First-principles data

| formula | space group | system | method | remark | result | observed |
|---|---|---|---|---|---|---|
| cubic calcium disilicide | P4_332 | neutral missing silicon atom, Si-rich environment, 24 atoms per supercell | PBE | doubtful | formation energy 0.83 eV | - |
| NaLiTaNbO6 | R3 | - | PBEsol | - | alloy formation enthalpy from the R3 parent compounds NaLiTa2O6 and NaLiNb2O6 1.698 meV atom⁻¹ | - |
| tetragonal O6RuSr2Zr | I4/m | - | revTPSS | - | mean density of states in a window of roughly ±0.4 eV centred on EF 0.257 states/eV per atom; spin polarization around the Fermi energy -79.78 %; largest single-site spin moment (m_max) 1.427 μB | - |
| rhombohedral C2HfSi | R3m | hafnium-site yttrium, ε_biaxial = +2.25%, strain plane (0001) in the ordered-cell basis, doping level 1/7 | r²SCAN | doubtful | total spin moment per cell 0.999 μB | - |
| trigonal AsGa2InSb2 | P3m1 | antimony-site selenium (next to 1 Ga and 3 In), substitution level 1/8 | PBE | - | substitutional energy -0.74 eV | - |
| NbSnS4 | P2/m | - | RPBE | doubtful: it includes the strain energy of another functional's geometry | formation energy -0.54 eV per atom | - |
| orthorhombic iron | Cmcm | - | r²SCAN | doubtful | mean density of states in a window of roughly ±0.4 eV centred on EF 1.223 states/eV per atom | - |
| rock-salt strontium sulfide | Fm-3m | - | PBE | - | εs 11.9 | static permittivity 9.4 |
| monoclinic gallium oxide | - | (100) surface, 11.9 Å thick layer | PBE | - | VBM depth below vacuum 7.02 eV | - |
| trigonal NbSe3TeW | P3m1 | selenium-site phosphorus (site 3 of 3), substitution level 1/12 | PBE+D3(BJ) | doubtful: the average over energy may be far from the value at the Fermi level itself, and can even change the other way | mean density of states in a window of roughly ±0.4 eV centred on EF 0.551 states/eV per atom | - |
| AlSb | F-43m | (110) surface, 13.1 Å film | PBEsol | - | conduction band minimum below the vacuum level 4.29 eV | electron affinity 3.65 eV (single crystal, (110) face, photoelectric threshold minus gap) |
| HfGe | P-3m1 | - | PBEsol | - | mean density of states in a window of roughly ±0.4 eV centred on EF 0.618 states/eV per atom | - |